DFT results

GaGeSb in R-3m; SG4; mean atomic volume 26.5 Å³/atom